Computed values

Crystal & Symmetry & Case & Theory & Remark & Isotropic hf interaction constant a of ⁶⁹Ga [MHz] & b(⁶⁹Ga) (axial hf term, A∥ = a + 2b) [MHz] \\
\hline
beta-gallium oxide & C2/m, No. 12 & Li_{Ga}-In_{Ga}, charge -1, spin 1/2, on the Ga site with 4 O at a mean 1.84 Å and the Ga site with 6 O at a mean 2.00 Å, about C1 symmetry, nucleus: Ga with 6 O at 1.84 to 2.12 Å, 4.21 Å from the atom with the most spin & DD-PBE0 on HSE06 geometries & the isotropic part lacks core polarization & -6.54 & 0.36 \\
gallium phosphide & - & Ga_{P}, charge +1, spin 3/2, about Td symmetry, nucleus: Ga with 4 Ga at 2.54 to 2.56 Å, part of the defect and with the most spin & DFT-HSE06 & the ground state is unsure; the isotropic part lacks core polarization & -130 & 0.00 \\
wurtzite GaN & P63mc & Fe on Ga's site next to Mg on Ga's site, charge -1, spin 5/2, about Cs symmetry, nucleus: Ga with 4 N at 1.91 to 1.96 Å, 3.16 Å from the atom with the most spin, mean of 2 alike & PBEsol on HSE06 geometries & the isotropic part lacks core polarization & 13.0 & 1.71 \\